With HSE06 hybrid DFT, we obtain for a vacancy of N next to a vacancy of Si in β-Si3N4 [P63/m] (on the N site with 3 Si neighbours at a mean 1.73 Å, net spin 1 μB at charge -2 and 0 μB at charge -3) (remark: one charge is never the lowest (negative U)) a mass-weighted displacement ΔQ between the charge states (-2/-3) of 1.36 amu^½ Å and a largest displacement of an atom between the charge states (-2/-3) of 0.16 Å. Calculations on a Mg<sub>Si</sub> center in alpha-quartz silica [No. 154] (spin-polarized, total moment 1 μB at charge state +1 and 0 μB at charge state 0) with r2SCAN meta-GGA (remark: it has rearranged away from the named sites; the same atoms are lower as another defect; the spin is unsure) yield a mass-weighted displacement ΔQ between the charge states (+1/0) of 2.42 amu^½ Å and a largest displacement of an atom between the charge states (+1/0) of 0.27 Å. With HISS, we obtain for a Va<sub>Ge</sub> center in zinc blende SiGe (ordered alloy, total magnetic moment 1 μB for q = -1 and 2 μB for q = -2) (remark: the same atoms are lower as another defect; the spin is unsure) a mass-weighted displacement ΔQ between the charge states (-1/-2) of 3.57 amu^½ Å and a largest displacement of an atom between the charge states (-1/-2) of 0.23 Å. Calculations on an Os<sub>Ga</sub> center in IGZO [No. 10] (no cation disorder, net spin moment per supercell 1 μB in charge state +2 and 0 μB in charge state +1) with HISS (remark: the spin is unsure) yield a mass-weighted displacement ΔQ between the charge states (+2/+1) of 2.01 amu^½ Å and a largest displacement of an atom between the charge states (+2/+1) of 0.10 Å. With HSE06 hybrid DFT, we obtain for a N<sub>i</sub> center in monoclinic hafnium oxide (spin-polarized, total moment 1 μB at charge state +2 and 0 μB at charge state +1) a mass-weighted displacement ΔQ between the charge states (+2/+1) of 3.57 amu^½ Å and a largest displacement of an atom between the charge states (+2/+1) of 0.43 Å. With r2SCAN meta-GGA, we obtain for the (Va<sub>Si</sub> + Sn<sub>Si</sub>) complex in silicon (spin-polarized, total moment 1 μB at charge state +1 and 2 μB at charge state 0) (remark: it has rearranged away from the named sites; the spin is unsure; depends on the cell's size) a mass-weighted displacement ΔQ between the charge states (+1/0) of 0.42 amu^½ Å and a largest displacement of an atom between the charge states (+1/0) of 0.02 Å. With r2SCAN meta-GGA, we obtain for a Co<sub>Hf</sub> center in HZO [No. 7] (spin-polarized, total moment 5 μB at charge state 0 and 4 μB at charge state -1) (remark: the same atoms are lower as another defect; the spin is unsure) a mass-weighted displacement ΔQ between the charge states (0/-1) of 1.53 amu^½ Å and a largest displacement of an atom between the charge states (0/-1) of 0.11 Å. With r2SCAN meta-GGA, we obtain for a Rh<sub>i</sub> center in gallium nitride (spin-polarized, total moment 1 μB at charge state +2 and 2 μB at charge state +1) a mass-weighted displacement ΔQ between the charge states (+2/+1) of 2.67 amu^½ Å and a largest displacement of an atom between the charge states (+2/+1) of 0.14 Å.